Q: What does PBEsol on r2SCAN geometries give for Mg migration by the vacancy mechanism in TaN (space group P-62m) (on Ta's site, paired with a vacancy of Ta) (remark: not checked against measurements; may not be converged with the cell's size)?
A: The impurity–vacancy binding energy (positive if attractive) is -0.44 eV.

Task: estimate the RPBE on r2SCAN geometries result for vacancy-mediated migration of germanium in Al₃Ru₂ (space group I4/mmm, no. 139) (replacing aluminum, with an aluminum-site vacancy as its partner) (remark: not checked against measurements).
Answer: impurity–vacancy binding energy (positive if attractive) 0.14 eV

Q: What does RPBE on r2SCAN geometries give for vacancy-mediated migration of antimony in pentatitanium trisilicide (space group P6₃/mcm, no. 193) (starting from Sb_Ti + V_Ti, lowest-energy pair with Sb moved to the Si site) (remark: not checked against measurements; the host rearranges differently round the pair and the lone vacancy)?
A: The impurity–vacancy binding energy (positive if attractive) is 0.40 eV.

Task: estimate the r²SCAN result for V migration by the vacancy mechanism in MoP (space group P-6m2) (on Mo's site, paired with a vacancy of Mo) (remark: not checked against measurements).
Answer: impurity–vacancy binding energy (positive if attractive) 0.00 eV